Calculated properties

r2SCAN predicts that the Ta-on-Si substitutional defect at a C11b MoSi2 (112)/[1-10] symmetric tilt boundary (1.22 solute atoms per nm²) has a shortest tantalum-silicon distance of 2.61 Å, a shortest tantalum-molybdenum distance of 2.76 Å, a Bader charge of the Ta solute of 1.09 e and a change in grain boundary normal expansion with respect to the clean boundary of 0.05 Å.